Calculated properties

compound & space group & theory & result & expt. \\
\hline
InRhS3 & R3c & r2SCAN+rVV10 & theoretical density 5.57 g cm⁻³; energy above the convex hull of competing phases 85 meV per atom; atomisation energy per atom 4.16 eV atom⁻¹ & - \\
orthorhombic CrCl$_2$ (chromium dichloride) & Pnnm & r2SCAN & theoretical density 2.93 g cm⁻³; energy above the convex hull of competing phases -44 meV per atom; atomisation energy per atom 3.43 eV atom⁻¹ & density 2878 kg/m³ (298 K), cohesive energy 3.58 eV per atom (heats of formation) \\
NiV2Se6 & C2/m & r2SCAN & theoretical density 5.62 g cm⁻³; energy above the convex hull of competing phases 76 meV per atom; atomisation energy per atom 3.84 eV atom⁻¹; N(E$_F$) 0.27 per eV per atom & - \\
monoclinic OsSi$_2$ (osmium disilicide) & C2/m & PBEsol & theoretical density 9.75 g cm⁻³; energy above the convex hull of competing phases 27 meV per atom; N(E$_F$) 0.13 per eV per atom & OsSi2 (orthorhombic, Cmce): density 9.66 g/cm³ (X-ray density, X-ray diffraction) \\
delafossite CuFeO2 & R-3m & r2SCAN+U+rVV10 & theoretical density 5.54 g cm⁻³; energy above the convex hull of competing phases 10 meV per atom & density 5.41 g/cm³ (delafossite, natural mineral) \\
AlP & P63mc & r2SCAN+rVV10 & theoretical density 2.35 g cm⁻³; energy above the convex hull of competing phases -559 meV per atom; atomisation energy per atom 4.37 eV atom⁻¹ & AlP (F-43m): cohesive energy 4.26 eV per atom; AlP (cubic, F-43m): density 2.4 g/cm³ (300 K) \\
La3BiO3 & C2/c & r2SCAN & theoretical density 6.44 g cm⁻³; energy above the convex hull of competing phases -44 meV per atom; atomisation energy per atom 6.29 eV atom⁻¹; N(E$_F$) 0.15 per eV per atom & - \\
LaAsSe & Pnma & r2SCAN+rVV10 & theoretical density 6.36 g cm⁻³; energy above the convex hull of competing phases 13 meV per atom; atomisation energy per atom 5.13 eV atom⁻¹; N(E$_F$) 0.00 per eV per atom & - \\
rhombohedral W$_3$TaO$_9$F$_3$ & R32 & r2SCAN & theoretical density 6.73 g cm⁻³; energy above the convex hull of competing phases 70 meV per atom; atomisation energy per atom 6.30 eV atom⁻¹; N(E$_F$) 0.28 per eV per atom & - \\
hexagonal lanthanum ruthenium boride (LaRu$_3$B$_2$) & P6/mmm & r2SCAN & theoretical density 9.46 g cm⁻³; energy above the convex hull of competing phases 50 meV per atom; atomisation energy per atom 6.31 eV atom⁻¹; N(E$_F$) 0.62 per eV per atom & - \\
tetragonal copper beryllium gallium selenide (CuBe$_2$GaSe$_4$) & I$\bar{4}$2m & r2SCAN & theoretical density 5.00 g cm⁻³; energy above the convex hull of competing phases 26 meV per atom; atomisation energy per atom 3.79 eV atom⁻¹ & - \\
hexagonal barium germanide (Ba$_2$Ge) & P$\bar{6}$2m & r2SCAN & theoretical density 4.97 g cm⁻³; energy above the convex hull of competing phases 36 meV per atom; atomisation energy per atom 3.26 eV atom⁻¹; N(E$_F$) 0.02 per eV per atom & - \\
monoclinic Cr$_3$Fe$_2$Bi$_3$Pb$_4$O$_{16}$ & Cm & r2SCAN+U & theoretical density 7.82 g cm⁻³; energy above the convex hull of competing phases 89 meV per atom & - \\
monoclinic calcium zirconium nitride (Ca$_4$ZrN$_3$) & P2$_1$/m & r2SCAN & theoretical density 3.13 g cm⁻³; energy above the convex hull of competing phases 46 meV per atom; atomisation energy per atom 4.72 eV atom⁻¹; N(E$_F$) 0.27 per eV per atom & - \\
InTi$_2$N MAX phase & - & r2SCAN & theoretical density 6.52 g cm⁻³; energy above the convex hull of competing phases -52 meV per atom; atomisation energy per atom 5.35 eV atom⁻¹; N(E$_F$) 0.54 per eV per atom & density 6.54 g/cm³ (hexagonal, X-ray density) \\
K2LiVO4 & P21/c & PBEsol & theoretical density 2.61 g cm⁻³ & - \\
hexagonal tungsten silicide (WSi) & P$\bar{6}$m2 & r2SCAN & theoretical density 11.84 g cm⁻³; energy above the convex hull of competing phases 193 meV per atom; N(E$_F$) 0.30 per eV per atom & - \\
orthorhombic Sc$_7$Ni$_2$MgON$_7$H$_2$ & Pmmm & r2SCAN & theoretical density 4.58 g cm⁻³; energy above the convex hull of competing phases 63 meV per atom; atomisation energy per atom 5.77 eV atom⁻¹; N(E$_F$) 0.09 per eV per atom & - \\
hexagonal ScSe (scandium monoselenide) & P6$_3$/mmc & r2SCAN & theoretical density 4.98 g cm⁻³; energy above the convex hull of competing phases 27 meV per atom; N(E$_F$) 0.58 per eV per atom & - \\
monoclinic WO$_2$ (tungsten(IV) oxide) & P2$_1$/m & r2SCAN & theoretical density 9.69 g cm⁻³; energy above the convex hull of competing phases 251 meV per atom; atomisation energy per atom 6.39 eV atom⁻¹; N(E$_F$) 0.20 per eV per atom & WO2 (monoclinic, P21/c): density 10.8 g/cm³ (298 K), cohesive energy 6.6854 eV per atom (0 K) \\
orthorhombic VS (vanadium(II) sulfide) & Cmcm & r2SCAN+rVV10 & theoretical density 4.38 g cm⁻³; energy above the convex hull of competing phases 64 meV per atom; atomisation energy per atom 5.28 eV atom⁻¹ & VS (hexagonal, P63/mmc): density 4.89 g/cm³ (theoretical density) \\
trigonal Hf$_2$NaBO$_2$ & P$\bar{3}$m1 & r2SCAN & theoretical density 9.16 g cm⁻³; energy above the convex hull of competing phases 92 meV per atom; atomisation energy per atom 6.36 eV atom⁻¹; N(E$_F$) 0.15 per eV per atom & - \\
rhombohedral Rh-Ir-Al compound Rh$_3$Ir$_2$Al$_5$ & R$\bar{3}$m & r2SCAN & theoretical density 10.34 g cm⁻³; energy above the convex hull of competing phases 1 meV per atom; atomisation energy per atom 5.97 eV atom⁻¹; N(E$_F$) 0.31 per eV per atom & - \\
orthorhombic titanium beryllium boride (Ti$_3$BeB$_5$) & Cmcm & r2SCAN & theoretical density 4.17 g cm⁻³; energy above the convex hull of competing phases 100 meV per atom; atomisation energy per atom 6.29 eV atom⁻¹; N(E$_F$) 0.29 per eV per atom & - \\